First-principles data

formula; case; method; remark; result
amorphous gallium zinc oxide with an atomic Ga:Zn ratio of 1:2; "O atom (bonded to 1 Ga and 3 Zn; 3.37 Å from the defect) at interstitial H (charge -1; as a hydroxyl; nearest metals Ga at 2.3 Å, Zn at 2.4 Å, Zn at 2.6 Å, Zn at 2.7 Å and Zn at 3.0 Å)"; r2SCAN meta-GGA; "such values missed their lab check; a learned potential made the glass; metals trap two of the electrons, and in HSE06 such forms are almost never as stable as charge +1; includes a lasting rearrangement of the glass"; "quadrupole coupling C_Q of ¹⁷O -3.26 MHz; field-gradient asymmetry η 0.61"
amorphous Ga-Zn oxide (Ga:Zn = 2:1); "O atom (bonded to 2 Ga and 1 Zn; 2.98 Å from the defect) at an O vacancy (charge +2; the missing O was bonded to 2 Ga and 1 Zn; nearest metals Zn at 1.9 Å, Ga at 1.9 Å, Ga at 3.0 Å, Zn at 3.3 Å and Ga at 3.5 Å)"; LAK on r2SCAN geometries; "such values missed their lab check; a learned potential made the glass"; quadrupole coupling C_Q of ¹⁷O 3.06 MHz
amorphous indium gallium zinc oxide with an atomic ratio of In:Ga:Zn = 2:3:1; "O atom (bonded to 2 In and 1 Ga; 2.51 Å from the defect) at interstitial H (charge -1; as H on metal; nearest metals In at 1.9 Å, In at 1.9 Å, In at 2.8 Å, Ga at 3.0 Å and Ga at 3.1 Å)"; r2SCAN meta-GGA; "such values missed their lab check; a learned potential made the glass; usually not the lowest form at this charge; includes a lasting rearrangement of the glass"; "quadrupole coupling C_Q of ¹⁷O 6.45 MHz; field-gradient asymmetry η 0.10"
amorphous InGaZnO4; "O atom (bonded to 3 Ga; to 1 In and 2 Ga without the defect; 3.70 Å from the defect) at an O vacancy with one H 3.4 Å away (charge -1; as H on metal; the missing O was bonded to 3 In and 1 Ga; the metals nearest to the vacant site are Ga at 1.5 Å, Zn at 1.9 Å, Ga at 2.2 Å, Zn at 3.2 Å and Ga at 3.3 Å)"; HSE06 on r2SCAN geometries; "such values missed their lab check; a learned potential made the glass; metals trap two of the electrons, and in HSE06 such forms are almost never as stable as charge +1"; quadrupole coupling C_Q of ¹⁷O 4.65 MHz
amorphous In-Zn oxide (In:Zn = 5:1); "O atom (bonded to 3 In and 1 Zn; to 2 In and 1 Zn without the defect; 3.47 Å from the defect) at an O vacancy (charge 0; the missing O was bonded to 3 In; nearest metals In at 1.5 Å, In at 1.9 Å, In at 2.7 Å, In at 2.8 Å and Zn at 2.9 Å)"; LAK on r2SCAN geometries; "such values missed their lab check; a learned potential made the glass"; quadrupole coupling C_Q of ¹⁷O 2.55 MHz
amorphous indium gallium zinc oxide with an atomic ratio of In:Ga:Zn = 4:2:3; "O atom (bonded to 3 In and 1 Zn; to 3 In without the defect; 3.87 Å from the defect) at interstitial H (charge -1; as H on metal; nearest metals Zn at 1.6 Å, In at 2.0 Å, Zn at 2.7 Å, Zn at 2.8 Å and Zn at 3.1 Å)"; HSE06 on r2SCAN geometries; "such values missed their lab check; a learned potential made the glass; usually not the lowest form at this charge; includes a lasting rearrangement of the glass"; quadrupole coupling C_Q of ¹⁷O 4.28 MHz
amorphous indium gallium zinc oxide with an atomic ratio of In:Ga:Zn = 2:1:3; "O atom (bonded to 2 In and 1 Ga; 2.96 Å from the defect) at interstitial H (charge -1; as H on metal; nearest metals Zn at 1.7 Å, In at 1.9 Å, Zn at 2.9 Å, Zn at 3.4 Å and Ga at 3.5 Å)"; r2SCAN meta-GGA; "such values missed their lab check; a learned potential made the glass; usually not the lowest form at this charge; includes a lasting rearrangement of the glass"; "quadrupole coupling C_Q of ¹⁷O 4.53 MHz; field-gradient asymmetry η 0.47"
amorphous Ga-Zn oxide (Ga:Zn = 1:5); O atom (bonded to 4 Zn at 1.94 to 2.23 Å), defect-free, quenched sample 6; HSE06 on r2SCAN geometries; "such values missed their lab check; a learned potential made the glass"; quadrupole coupling C_Q of ¹⁷O -1.54 MHz
amorphous indium gallium oxide with an atomic In:Ga ratio of 3:1; "O atom (bonded to 3 In and 1 Ga; 3.72 Å from the defect) at interstitial H (charge -1; as a hydroxyl; nearest metals Ga at 2.3 Å, In at 2.6 Å, In at 2.8 Å, Ga at 3.0 Å and In at 3.3 Å)"; HSE06 on r2SCAN geometries; "such values missed their lab check; a learned potential made the glass; the structure isn't a minimum in HSE06; it may ionize in a larger cell; metals trap two of the electrons, and in HSE06 such forms are almost never as stable as charge +1; includes a lasting rearrangement of the glass"; quadrupole coupling C_Q of ¹⁷O -4.38 MHz
amorphous indium gallium oxide with an atomic In:Ga ratio of 1:1; "O atom (neighbours Ga at 1.85 Å (which has 4 O), Ga at 1.88 Å (5 O), In at 2.21 Å (5 O); 3.9 Å from the defect) at an O vacancy (charge +2; the missing O was bonded to 2 In and 1 Ga; nearest metals In at 2.1 Å, In at 2.7 Å, Ga at 3.0 Å, Ga at 3.0 Å and Ga at 3.2 Å)"; LAK on r2SCAN geometries; "such values missed their lab check; a learned potential made the glass; includes a lasting rearrangement of the glass"; "quadrupole coupling C_Q of ¹⁷O -3.64 MHz; field-gradient asymmetry η 0.64"
amorphous indium zinc oxide with an atomic In:Zn ratio of 1:5; "O atom (bonded to 4 Zn; 3.13 Å from the defect) at an O vacancy (charge 0; the missing O was bonded to 1 In and 3 Zn; nearest metals In at 2.1 Å, Zn at 2.2 Å, Zn at 2.5 Å, Zn at 2.7 Å and Zn at 3.1 Å)"; r2SCAN meta-GGA; "such values missed their lab check; a learned potential made the glass; it may ionize in a larger cell; the sign means little, as η is near 1"; "quadrupole coupling C_Q of ¹⁷O -2.27 MHz; field-gradient asymmetry η 0.93"
amorphous-phase Ga2O3; "O atom (bonded to 3 Ga; 3.97 Å from the defect) (the higher in coupling of 2 such) at interstitial H (charge -1; as a hydroxyl; nearest metals Ga at 2.4 Å, Ga at 2.6 Å, Ga at 2.6 Å, Ga at 2.7 Å and Ga at 2.8 Å)"; HSE06 on r2SCAN geometries; "such values missed their lab check; a learned potential made the glass; metals trap two of the electrons; includes a lasting rearrangement of the glass"; quadrupole coupling C_Q of ¹⁷O 5.14 MHz
amorphous In-Zn oxide (In:Zn = 1:2); O atom (bonded to 3 In and 1 Zn at 1.99 to 2.27 Å), defect-free, quenched sample 6; HSE06 on r2SCAN geometries; "such values missed their lab check; a learned potential made the glass"; quadrupole coupling C_Q of ¹⁷O -2.05 MHz
amorphous gallium zinc oxide with an atomic Ga:Zn ratio of 5:1; "O atom (bonded to 3 Ga; 3.36 Å from the defect) at interstitial H (charge -1; as a hydroxyl; nearest metals Zn at 2.3 Å, Ga at 2.3 Å, Ga at 2.4 Å, Ga at 2.7 Å and Ga at 3.0 Å)"; r2SCAN meta-GGA; "such values missed their lab check; a learned potential made the glass; metals trap two of the electrons; includes a lasting rearrangement of the glass"; "quadrupole coupling C_Q of ¹⁷O 5.57 MHz; field-gradient asymmetry η 0.35"
amorphous indium zinc oxide with an atomic In:Zn ratio of 2:1; "O atom (bonded to 3 In and 1 Zn; 3.41 Å from the defect) at an O vacancy holding two H (charge 0; as two H on metals; the missing O was bonded to 1 In and 2 Zn; nearest metals Zn at 2.0 Å, In at 2.1 Å, Zn at 2.3 Å, In at 3.4 Å and In at 3.4 Å)"; r2SCAN meta-GGA; "such values missed their lab check; a learned potential made the glass"; "quadrupole coupling C_Q of ¹⁷O 3.18 MHz; field-gradient asymmetry η 0.81"
amorphous In-Ga-Zn oxide (In:Ga:Zn = 5:1:6); "O atom (bonded to 2 In and 2 Zn; 3.64 Å from the defect) (the higher in coupling of 2 such) at an O vacancy with one H 3.2 Å away (charge -1; as H on metal; the missing O was bonded to 1 In, 1 Ga and 1 Zn; the metals nearest to the vacant site are In at 1.7 Å, In at 2.0 Å, In at 2.3 Å, Zn at 2.3 Å and Zn at 3.7 Å)"; r2SCAN meta-GGA; "such values missed their lab check; a learned potential made the glass; the structure isn't a minimum in HSE06; metals trap two of the electrons, and in HSE06 such forms are almost never as stable as charge +1"; "quadrupole coupling C_Q of ¹⁷O -3.23 MHz; field-gradient asymmetry η 0.47"